r2SCAN meta-GGA predicts that MoTa$_{2}$C$_{2}$ (P4/nmm) has an energy of formation of -0.57 eV/atom. r2SCAN meta-GGA predicts that YNiRuIrPdZn (Cm) has an energy of formation of -0.47 eV/atom. r2SCAN meta-GGA predicts that InGa2Ge3 (P-3m1) has an energy of formation of 0.03 eV/atom. r2SCAN meta-GGA predicts that In$_{3}$GdO$_{6}$ (R3) has an energy of formation of -2.27 eV/atom. r2SCAN+U predicts that VPtO$_{2}$ (Cmc2$_{1}$) has an energy of formation of -1.77 eV/atom. r2SCAN meta-GGA gives CaSc2Ni (Pmc21) an energy of formation of -0.23 eV/atom. r2SCAN meta-GGA gives AlSc$_{3}$N$_{4}$ (P$\bar{4}$3m) an energy of formation of -1.70 eV/atom. r2SCAN meta-GGA gives CrTaTi (C2) an energy of formation of 0.05 eV/atom. r2SCAN meta-GGA gives NbZrBaSe$_{5}$ (P$\bar{1}$) an energy of formation of -1.56 eV/atom. r2SCAN meta-GGA gives Mn$_{3}$Cr$_{2}$H$_{5}$ (C2/m) an energy of formation of 0.00 eV/atom. r2SCAN meta-GGA gives Sn$_{4}$Pd$_{3}$Fe$_{2}$Ti$_{3}$Hf (P4$_{2}$mc) an energy of formation of -0.51 eV/atom. r2SCAN+U+rVV10 gives Be$_{2}$CoB$_{2}$O$_{6}$ (R$\bar{3}$) an energy of formation of -2.48 eV/atom. r2SCAN+rVV10 predicts that RhAg$_{2}$SiSe$_{5}$ (C2/m) has an energy of formation of -0.31 eV/atom. DFT (PBEsol) gives ReZrN$_{2}$ (Pnma) an energy of formation of -0.91 eV/atom. HSE06+D3 gives Au$_{2}$O$_{3}$Se$_{3}$S (P2$_{1}$/m) an energy of formation of -0.47 eV/atom. r2SCAN+U predicts that KLiTiF5 (P4/nmm) has an energy of formation of -3.37 eV/atom. r2SCAN meta-GGA gives CaLa2Fe3C6 (Amm2) an energy of formation of -0.15 eV/atom. DFT (PBEsol) predicts that VTi$_{2}$Sr$_{3}$N$_{6}$ (Pmmn) has an energy of formation of -1.37 eV/atom. r2SCAN meta-GGA predicts that Ga$_{3}$Cr$_{4}$V$_{2}$N$_{3}$ (Cmcm) has an energy of formation of -0.60 eV/atom. r2SCAN meta-GGA gives VWCu2 (P21/m) (no spin) an energy of formation of 0.00 eV/atom. r2SCAN+rVV10 gives Ag$_{3}$SbO$_{3}$ (Cmc2$_{1}$) an energy of formation of -0.83 eV/atom. r2SCAN+U predicts that VCsF$_{3}$ (R$\bar{3}$m) has an energy of formation of -3.05 eV/atom. r2SCAN meta-GGA predicts that TiTa3C (P21/m) has an energy of formation of -0.39 eV/atom. r2SCAN meta-GGA gives Nb$_{2}$Ti$_{3}$Sb (P321) an energy of formation of -0.29 eV/atom. LAK predicts that Na2C2 (Immm) has an energy of formation of 0.10 eV/atom. As measured, Na2C2 (I41/acd) has a formation enthalpy of 4.1 kcal/mol, or 0.0444 eV/atom. r2SCAN+rVV10 predicts that CaSb$_{4}$Te$_{4}$ (P$\bar{3}$m1) has an energy of formation of -0.46 eV/atom. r2SCAN meta-GGA predicts that Sc$_{4}$O$_{5}$ (I4/m) has an energy of formation of -3.48 eV/atom. r2SCAN+U gives VAlBO$_{5}$ (Pnnm) an energy of formation of -2.75 eV/atom. r2SCAN meta-GGA gives SrZnS2 (P4/mbm) an energy of formation of -1.47 eV/atom. r2SCAN+rVV10 gives ScSbF$_{6}$ (R$\bar{3}$) an energy of formation of -3.29 eV/atom. r2SCAN meta-GGA predicts that AuCu$_{2}$Ge (P4/mmm) has an energy of formation of 0.10 eV/atom. DFT (PBEsol) predicts that In$_{3}$Pd$_{2}$Co (P$\bar{3}$m1) has an energy of formation of -0.28 eV/atom.